Simulation summary

Crystal  Space group  Theory  Remark  Energy relative to the composition-weighted average of Mg2CdZnSe4 and Mg2CdZnS4 in their Amm2 forms [meV per atom]
Mg2CdZnSe3S  Amm2  r2SCAN+D3(BJ)-ATM  doubtful: it includes the strain energy of another functional's geometry  -4.340